DFT results

1. tetragonal Be1 C1 N2 in #122, (1 1 0) surface, film thickness 10.9 Å: DFT-HSE06 ionization energy 7.38 eV
2. trigonal Bi1 Cl6 Cs1 Pb1 in #149, (11-20) surface, film thickness 14.6 Å: DFT-r2SCAN ionization energy 7.06 eV
3. orthorhombic Cs1 O1 in #64, (1 1 0) surface, film thickness 15.9 Å: r2SCAN+D4 ionization energy 2.04 eV
4. BaCuBSe3 in C2/m, (100) surface, 5.1 Å film: rev-vdW-DF2 ionization energy 4.07 eV
5. orthorhombic Cd1 Hg2 S3 in #44, (1 0 0) surface, film thickness 10.4 Å: MS-B86bl ionization energy 5.57 eV
6. Pb2Ti3O8 in C2/m, (110) surface, 5.3 Å film: r2SCAN+rVV10 ionization energy 5.84 eV
7. tetragonal Pb3 S3 Se2 Sn2 in #107, (1 0 0) surface, film thickness 8.4 Å: HISS ionization energy 4.97 eV
8. As2 Ge2 K1 Na1, slab cut parallel to the (11-20) plane, around 8 angstroms thick, outermost sodium swapped out for indium: HSE12s ionization energy 3.53 eV
9. tetragonal Bi2 Mg1 O6 in #136, (0 0 1) surface, film thickness 14.7 Å: HISS+SOC ionization energy 8.61 eV
10. monoclinic F8 Sn2 Zr1 in #12, two-dimensional (2D) nanosheet, thickness 1 layer: DFT (LDA) ionization energy 6.86 eV
11. tetragonal Hg2 Mg3 Se5 in #119, (1 0 0) surface, film thickness 6.4 Å: DFT-PBEsol ionization energy 5.25 eV
12. trigonal Al1 In3 N3 P1 in #156, (11-20) surface, film thickness 8.9 Å: DFT-HSE06 ionization energy 5.02 eV
13. MgPbSSe in P-6m2, (11-20) surface, 8.0 Å film: DFT-HSE06 ionization energy 5.61 eV
14. monoclinic Ag2 Hg1 S3 Sn1 Te1 in #8, (0 1 0) surface, film thickness 8.2 Å: DFT-r2SCAN ionization energy 6.12 eV
15. rhombohedral In1 Sc1 Se2 in #160, (11-20) surface, film thickness 7.6 Å: MVS ionization energy 4.78 eV
16. As2 O3, Si replacing As (SiAs) (site 2 of 2) in a sheet, 1-in-8 replacement: r2SCAN+D3(BJ) (remark: doubtful) ionization energy 5.15 eV